DFT results

[PBEsol] Q³ α-cristobalite SiO2(101) surface (4.9 SiOH nm⁻²), band of the torsion of OH bonded to Si (one mode per cell) at the reacting site before the step O-HfBr3* + NH3 → O-HfBr2(NH2)* + HBr (earlier: HfBr4 binds at O-H and loses Br as HBr), cell area 1.6 nm² (remark: such values missed their lab check in r2SCAN+rVV10): harmonic frequency = 512 cm⁻¹